4H-silicon carbide [#186], C vacancy defect paired with vanadium at the Si position, 4H polytype, charge +2, spin 1/2, on the hexagonal site of C and the quasi-cubic site of Si, about Cs symmetry, nucleus: V with 3 C at 1.93 to 2.06 Å, part of the defect and with the most spin by r2SCAN on HSE06 geometries (remark: not checked against measurements) -> C<sub>Q</sub>(⁵¹V) 3.95 MHz